Simulation summary

a mean-field microkinetic model on RPBE//rev-vdW-DF2 (worse than guessing on published processes) run on thermal ALD of Mo on Mo(110) from MoH2Cp2, then O2, doses: 10 Pa for 2 s then 100 Pa for 10 s, with 5 s purges (remark: this model missed its lab check; the model has no sink for the precursor's carbon, so any that stays limits growth; saturation is unsure, as dense layers rebuild the surface; self-limited growth) finished: net Mo atom uptake per ALD cycle at 300 °C = 1.3 atoms/nm², net Mo atom uptake per ALD cycle at 400 °C = 1.3 atoms/nm²